DFT results

r²SCAN run on ZrTiNb (space group I2_12_12_1, No. 24) finished: distance between nearest niobium atoms = 2.61 Å, closest Ti–Nb contact distance = 2.69 Å, closest Zr–Ti contact distance = 3.11 Å